Computed values

GGA-PBEsol predicts that a neutral Ti vacancy in ordered Hf₀.₅Ti₁.₅C in P3̄m1, #164 (36-atom cell, from the pure elements) has an E_form of 4.63 eV. HSE gives a neutral Rh vacancy in HfRh₂Al₅ in I4/mmm, #139 (40-atom cell) a near-Fermi-level density of states (DOS, window half-width ≈ 0.4 eV) of 0.292 states/eV per atom. GGA-PBEsol gives CaNiO₃ in I4/mcm, #140 (remark: doubtful) an average volume per atom of 10.0 Å^3/atom. GGA-PBEsol predicts that HoNiGe₂ in Cmcm, #63 has a magnetization M of 0.89 μB per atom. PET-MAD-S 1.6 (machine-learned potential) gives Sc₃BiS₆ in P2₁/m, #11 a formation energy per atom of -1.75 eV atom⁻¹. MACE-MPA-0 (machine-learned potential) predicts that a substitutional Ga impurity at the Al site (site 1 of 2) in YNi₂Al₃ in P6/mmm, #191 (1 in 18) has a ΔE_sub of 0.16 eV. AM05 predicts that the LaRuCo₂(112̄0) surface in R3m, #160 (8.3 Å film) (remark: doubtful: it includes the strain energy of another functional's geometry) has a γ_surf of 2.03 J/m2. WC gives a neutral V vacancy in V2MoRu in P4/mmm (32-atom cell) a near-Fermi-level density of states (DOS, window half-width ≈ 0.4 eV) of 0.699 states/eV per atom.